Calculated properties

| formula | symmetry | theory | lowest optical phonon at the zone centre (negative if imaginary) [cm⁻¹] |
|---|---|---|---|
| Ti2PtAl3 | Cmmm | HISS | 123.9 |
| SrAgO2 | P4/mmm, tetragonal | DFT (r2SCAN) | 98.25 |